Computed values

Within rev-vdW-DF2, the reaction HiPr-amd* → iPr-amd* + H* on Al/Co-terminated CoAl(110) (HiPr-amd: N,N'-diisopropylacetamidine, iPr-amd: N,N'-diisopropylacetamidinate) (remark: this method missed its lab check; the program warned about an electronic state) is found to have an activation energy (Ea) relative to the adsorbed reactant state of 0.66 eV.

Within ωB97M-V/C-PCM//B3LYP-D4, the aqueous cleavage of the Y-O bond of Y(OH)F(H2O)-OY(OH)2(H2O) (a cluster model of Y2O3) by H3PO4 (3 further explicit waters, etchant at 1 mol/L, a path on which the metal first binds the new group) (remark: this method missed its lab check; the change with temperature is unreliable; the vibrations don't confirm a saddle; the metal has fewer neighbors than in many solids, so may react far more easily than its film; the metal may hold too few waters; ωB97M-V's barriers on metals are below measured ones; forms with a further bridge, which can be much lower, were left out) is found to have a log10 of the pseudo-first-order Eyring rate constant per bond in s⁻¹ at 80 °C and 1 mol/L etchant of 9.7 and a log10 of the pseudo-first-order Eyring rate constant per bond in s⁻¹ at 160 °C and 1 mol/L etchant of 10.4.